Ta4N5 in I4/m, C interstitial, P_CH4 = P_H2 = 1 bar, solid solution only, compounds not considered by DFT (r2SCAN) (remark: not checked against measurements) => common logarithm of the equilibrium C-to-host atom ratio in solid solution at 100 °C -49.5, common logarithm of the equilibrium C-to-host atom ratio in solid solution at 400 °C -25.5, common logarithm of the equilibrium C-to-host atom ratio in solid solution at 800 °C -14.2